When the (Y_Al + Zn_Al) complex in corundum (aluminium oxide) (charge 0, spin 1/2, about C1 symmetry, nucleus: Y with 8 O at 2.07 to 3.04 Å, part of the defect, 4.19 Å from the atom with the most spin) is calculated with PBEsol on HSE06 geometries, the net spin on the atom (in its Voronoi cell) is 0.009 electrons.

When amorphous indium magnesium oxide (In:Mg = 5:1 in atomic ratio) with interstitial hydrogen (q = -1, d(H–In) = 1.90, 1.97, 2.29 Å, shortest d(H–O) = 2.40 Å) is calculated with DFT-r2SCAN (remark: a learned potential made the glass; this method's wavenumbers just missed their lab check), the highest harmonic wavenumber of H is 1425 cm-1 and the Bader charge of H is -0.46 e.

We ran r²SCAN+rVV10 on the band of the Si-O stretch of OH bonded to Si (mixed with the bend of OH bonded to Si; motion of the slab's own bonds; the higher in wavenumber of 2 such; 2 modes per cell) at the reacting site after the step Hf-O-H* + SiMe3(NMe2) → Hf-O-SiMe3* + HNMe2 (earlier: HfCl4 binds at O-H and loses Cl as HCl, then H2O replaces the grafted group's Cl with OH, releasing HCl (three times)) on α-cristobalite SiO2(101) slab bearing 4.9 single silanols (≡Si-OH) per square nanometer of surface (supercell cross-section 1.6 nm²) (remark: the product may have lower forms) and found that its mean length of the stretching bonds is 1.617 Å, its Cartesian force constant between the bond's two atoms (along the bond) is 28.0 eV/Å² and its share of the named motion in the band is 53 %.

When the elementary step NH2(ads) + O(ads) → NH(ads) + OH(ads) on the Si-terminated (110) surface of Mo5Si3 is calculated with harmonic transition-state theory on r²SCAN+rVV10//rev-vdW-DF2 (remark: the same calculation in rev-vdW-DF2 missed its lab check on barriers), the log10 of the forward rate constant in s⁻¹ (200 °C, per site at unit coverages) is -6.4, the log10 of the forward rate constant in s⁻¹ (300 °C, per site at unit coverages) is -3.0, the log10 of the forward rate constant in s⁻¹ (400 °C, per site at unit coverages) is -0.6 and the log10 of the backward rate constant in s⁻¹ (300 °C, per site at unit coverages) is 1.2.

When GaN:Sn (P63mc, [Sn] = 2.7×10²¹ cm⁻³, 6.25% of N sites) (without spin-orbit coupling, periodic arrangement of neutral dopant atoms, undoped bulk r2SCAN cell dimensions) is calculated with TASK on r²SCAN geometries (remark: not checked against measurements), the shift on doping of the lowest level into which the valence band edge splits (majority spin) is -0.663 eV, the spectral weight of the lowest level into which the valence band edge splits (majority spin) is 8 %, the shift on doping of the second-lowest level into which the valence band edge splits (majority spin) is -0.138 eV, the spectral weight of the second-lowest level into which the valence band edge splits (majority spin) is 63 %, the shift on doping of the third-lowest level into which the valence band edge splits (majority spin) is 2.939 eV and the spectral weight of the third-lowest level into which the valence band edge splits (majority spin) is 14 %.

When a Zn atom (bonded to 4 O; 3.10 Å from the defect) at interstitial H (charge -1; as a hydroxyl; nearest metals Zn at 2.5 Å, In at 2.8 Å, Zn at 2.9 Å, Zn at 3.1 Å and In at 3.1 Å) in amorphous In-Zn-O with In:Zn = 1:2 is calculated with HSE06 on r²SCAN geometries (remark: such values missed their lab check; a learned potential made the glass; it may ionize in a larger cell; metals trap two of the electrons, and in HSE06 such forms are almost never as stable as charge +1), the quadrupole coupling C_Q of ⁶⁷Zn is -16.7 MHz.

We ran r²SCAN+rVV10 on an isolated slab with 3 metal-atom layers built from bulk P42/nmc HfO2 in the (101) orientation (planes indexed using lattice constants 3.6, 3.6, 5.2 Å, after adsorption of 4 H2O on each face of the 45 Å² cell) (remark: not checked against measurements; it may have no barrier to the lower form; only metastable) and found that its energy above the lowest structure found for this film is 53 meV per cation.

We ran rev-vdW-DF2 on CH3F on Al/Cu-terminated θ-CuAl2(101) (remark: this method missed its lab check) and found that its adsorption energy (negative if bound) is -0.21 eV and its formation energy (against CH4(g), HF(g) and H2(g)) is 0.90 eV.

When an O atom (in O2; bonded to O, and to Ga of the surface) of reacted O3 (split into O2 (on As and Ga) and O (on As and Ga)) on bare In0.5Ga0.5As(110) (coverage 0.69 per nm²) is calculated with r²SCAN on r²SCAN+rVV10 geometries (remark: the alloy is an ordered stand-in; other products may be lower), the Bader charge of O (ground state) is -0.65 e.

When an O atom (neighbours Ga at 1.92 Å (which has 4 O), Zn at 2.16 Å (4 O), In at 2.16 Å (6 O), In at 2.23 Å (5 O); 1.53 Å from the defect) at an O vacancy (charge +2; the missing O was bonded to 1 In and 2 Ga; nearest metals Ga at 2.0 Å, In at 2.1 Å, In at 2.8 Å, Ga at 3.0 Å and Ga at 3.1 Å) in a-InGaZnO4 (cooling rate 270 K/ps) is calculated with r²SCAN with half a core hole (remark: such values missed their lab check; a learned potential made the glass), the shift of the onset of the O K-edge absorption (relative to the same atom without the defect) is 0.14 eV and the shift of the centroid of the O K-edge absorption (relative to the same atom without the defect) is -0.45 eV.

We ran optB88-vdW//rev-vdW-DF2 on the reaction Al(CH3CH(CH2)CH3)(Me-amd)* → Al(CH3CH(CH2)CH3)* + Me-amd* on Al-terminated Ni2Al3(10-11) (Me-amd: N,N'-dimethylacetamidinate) (remark: the same calculation in rev-vdW-DF2 missed its lab check; DFT didn't follow the whole path) and found that its activation barrier from the adsorbed reactant is 0.89 eV.

When transition state no. 3 for the aqueous hydrolysis of the Si-Ge bond in the SiGe cluster model SiH2(GeH3)-GeH3 by H2O (6 further explicit waters, in pure water, associative path; at this point: 2 H transfers) is calculated with B3LYP-D4/C-PCM, the Si-Ge distance (bond to the leaving group) is 4.247 Å and the magnitude of the imaginary frequency is 1106 cm-1.

We ran r²SCAN-D4//ωB97X-D3(BJ) on the association complex formed by ZnCl2 and SiH2I2 in the gas phase before they exchange ligands to yield ZnClI and SiH2ClI (S = 0) (remark: not checked against measurements) and found that its enthalpy at 298 K relative to the separated reactants is -28.9 kJ/mol.

We ran HSE06 on r²SCAN geometries on an In atom (bonded to 6 O; 3.83 Å from the defect) at an O vacancy (charge +2; the missing O was bonded to 1 In and 2 Ga; nearest metals Ga at 2.4 Å, In at 2.5 Å, Ga at 2.5 Å, Zn at 2.9 Å and Zn at 3.3 Å) in amorphous In-Ga-Zn-O (In:Ga:Zn = 1:3:2) (remark: such values missed their lab check, which had only other elements; a learned potential made the glass; the sign means little, as η is near 1) and found that its quadrupole coupling C_Q of ¹¹⁵In is 214 MHz.

We ran DFT-r2SCAN on an O atom (bonded to 1 Ga and 2 Zn; 2.89 Å from the defect) at an O vacancy (charge +2; the missing O was bonded to 2 Ga and 1 Zn; nearest metals Zn at 2.6 Å, Ga at 2.9 Å, Ga at 3.0 Å, Zn at 3.1 Å and Zn at 3.2 Å) in amorphous In-Ga-Zn-O (In:Ga:Zn = 1:1:2) (remark: not checked against measurements; a learned potential made the glass; includes a lasting rearrangement of the glass; without the cell's charged background, about 0.2 eV higher per unit of positive charge; with the core hole its sign may differ) and found that its initial-state O 1s binding-energy shift (relative to its element's mean in the defect-free film) is 0.02 eV and its initial-state O 1s binding-energy shift (relative to the same atom without the defect) is 0.17 eV.

We ran HSE06 (relaxed in HSE06) + transition-state theory with r²SCAN prefactors on O-site Cl in amorphous In-Zn mixed oxide ([In]:[Zn] = 2:1) (site-averaged) (remark: a learned potential made the glass; not checked against measurements; only 4 of 8 sites gave a value; a lower hop is often missed; one hop doesn't show how mobile it is) and found that its log10 of the lowest-barrier hop's rate per second (charge +1, Cl moves to another place, at 100 °C) is -7.7, its log10 of the lowest-barrier hop's rate per second (charge +1, Cl moves to another place, at 250 °C) is -1.6 and its log10 of the lowest-barrier hop's rate per second (charge +1, Cl moves to another place, at 400 °C) is 1.7.

When the reactant complex of the gas-phase ligand exchange Ru(CH3)Cp(CO)2 + AlCl3 → RuCpCl(CO)2 + Al(CH3)Cl2 (S = 0) is calculated with ωB97X-D3(BJ), the Al-C distance (bond that the reaction forms) is 4.21 Å and the Al-C Mayer bond order (bond that the reaction forms) is 0.00.

When a Mo_Ge center in rutile germanium oxide (P42/mnm) (charge +1, spin 1/2, about D2h symmetry, nucleus: Ge with 6 O at 1.87 to 1.94 Å, 3.47 Å from the atom with the most spin, mean of 4 alike) is calculated with DFT-HSE06 (remark: the isotropic part lacks core polarization), the isotropic ⁷³Ge hyperfine coupling a is -8.25 MHz and the axial ⁷³Ge hyperfine coupling b (A∥ = a + 2b) is -0.39 MHz.

We ran DFT-r2SCAN on a metal with a share of the trapped electrons at an O vacancy holding one H (charge -1; with two electrons trapped on metals) in amorphous In-Ga-Zn-O (In:Ga:Zn = 2:1:2) (remark: such values missed their lab check, which had only other elements; a learned potential made the glass; most sites may ionize in a larger cell; some sites aren't minima in HSE06; some sites include a lasting rearrangement of the glass; most sites are probably less stable than at charge +1) and found that its size of the quadrupole coupling C_Q of ¹¹⁵In (mean over the 3 sites where it's bonded to 4 O and 1 H) is 228 MHz and its size of the quadrupole coupling C_Q of ¹¹⁵In (mean over the 5 sites where it's bonded to 5 O) is 244 MHz.

When m-phase Hf0.5Zr0.5O2 (P21/c) containing yttrium at 6.25% and tungsten at 3.12% of all cations (unstressed, disorder represented by a single Zr15Hf14Y2WO64 quasirandom cell) is calculated with r²SCAN+rVV10, the mean Born effective charge of Y is 3.97 e, the mean Born effective charge of Hf is 5.21 e, the mean Born effective charge of Zr is 5.27 e, the mean Born effective charge of W is 6.67 e and the mean Born effective charge of O is -2.60 e.

When CH3CHOH adsorbed on Mo(110) precovered with 1.1 PhMe per nm² (cell cross-section 1.75 nm^2) is calculated with rev-vdW-DF2 (remark: this method missed its lab check on clean surfaces), the formation energy (against CH4(g), H2O(g) and H2(g)) is 1.05 eV.

When Zn diffusion via vacancies in IrO2 (iridium dioxide) (P42/mnm) (on the Ir sublattice, in a pair with one Ir vacancy) is calculated with optB86b-vdW on r²SCAN geometries (remark: not checked against measurements; a structure wasn't relaxed in its final electronic state; activation energies built on it missed their lab check), the migration barrier (along [1-10]) is 4.03 eV, the upper bound on the migration barrier (within the (110) plane) is 4.64 eV, the upper bound on the migration barrier (in all three dimensions) is 4.86 eV and the top of the highest hop in which the guest moves (above the lowest guest-vacancy pair) is 2.07 eV.

When an In_Ga center in corundum-type gallia (uncharged) is calculated with HSE06 (partly with r²SCAN force constants) + T-matrix (remark: not checked against measurements), the lowest resonant phonon-scattering frequency (sharp or broad, from the scattering phase shifts) is 4.1 THz.

We ran ωB97M-V//ωB97X-D3(BJ) on gaseous GaCl(NiPr2) (name: chloro(diisopropylamido)gallium) (remark: not checked against measurements) and found that its adiabatic electron affinity is 2.32 eV.